First-principles data

Task: estimate the r2SCAN result for InAs:Sc (F-43m, [Sc] = 1.1×10²¹ cm⁻³, 6.25% of the In sublattice) (non-SOC calculation, ordered array of charge-neutral dopants, undoped r2SCAN+rVV10 cell parameters) (remark: not checked against measurements).
Answer: mean energy of the second-lowest Sc d level in the conduction band (above the valence band edge) 3.51 eV, bottom of the second-lowest Sc d level in the conduction band (above the valence band edge) 3.14 eV, top of the second-lowest Sc d level in the conduction band (above the valence band edge) 3.81 eV, filling of the second-lowest Sc d level in the conduction band 0.0 % and share on Sc of the second-lowest Sc d level in the conduction band 33 %